Calculated properties

1. Cu9 Mg2 Sr1 in No. 194: r2SCAN meta-GGA volume per atom 14.8 Å³/atom
2. Ge7 Hf1 O32 Sr16 in No. 1, no spin: r²SCANh volume per atom 15.1 Å³/atom
3. Cu1 Si3 Sr2 in No. 69: r2SCAN meta-GGA volume per atom 22.6 Å³/atom
4. Al2 S6 Zn3 in No. 146: HSE06 hybrid DFT volume per atom 21.1 Å³/atom
5. MoFe2 Laves phase in No. 194: r2SCAN meta-GGA volume per atom 13.0 Å³/atom
6. C2 La2 Se1 in No. 15: DFT (PBEsol) volume per atom 21.0 Å³/atom
7. Ag2 Ba1 Sb2 in No. 129: r²SCAN+rVV10 volume per atom 26.8 Å³/atom
8. Ag2HgSnTeSe3 in P1: r²SCAN+rVV10 volume per atom 28.3 Å³/atom
9. Lu5 Si4 in No. 92: r2SCAN meta-GGA volume per atom 21.1 Å³/atom
10. Ag8 F48 Os1 V7 in No. 148: r2SCAN meta-GGA volume per atom 14.1 Å³/atom
11. Al1 Cu1 Hg2 Te4 in No. 82: r²SCAN+rVV10 volume per atom 30.6 Å³/atom
12. O10 Sn2 Ti3 in No. 35: r²SCAN+rVV10 volume per atom 11.0 Å³/atom
13. Br1 Cl3 La4 in No. 166: r²SCAN+rVV10 volume per atom 25.8 Å³/atom
14. La2 O5 Zn2 in No. 9: r2SCAN meta-GGA volume per atom 14.2 Å³/atom
15. KGeP in P63mc: r²SCAN+rVV10 volume per atom 24.7 Å³/atom
16. rock-salt CaSe in Fm-3m: r2SCAN meta-GGA volume per atom 26.1 Å³/atom